Simulation summary

r2SCAN+SOC run on Co3WTi4 (P4/mmm, tetragonal), Zr at the Ti position (Zr_Ti) (next to 4 Co, 6 Ti and 4 W), substituted fraction x = 1/16 (remark: doubtful: it includes the strain energy of another functional's geometry) finished: substitution energy = 0.68 eV
BEEF-vdW run on Cu2Ti (P63/mmc, hexagonal), Fe at the Cu position (Fe_Cu) (site 1 of 2), substituted fraction x = 1/24 finished: DOS within ~0.4 eV of E_F = 1.031 states/eV per atom, electron spin polarization in an energy window around E_F = 21.10 %, M_tot per cell = 19.58 μB, highest spin magnetic moment among all atomic sites = 1.760 μB
HSE06 run on CuRb4Si2O7 (P-1, triclinic), S at the O position (S_O) (site 3 of 4), substituted fraction x = 1/14 finished: substitution energy = 2.36 eV
r2SCAN+D3(BJ)-ATM run on InS, Ge at the In position (Ge_In) in a sheet, substituted fraction x = 1/18 (remark: doubtful: it includes the strain energy of another functional's geometry) finished: substitution energy = 1.94 eV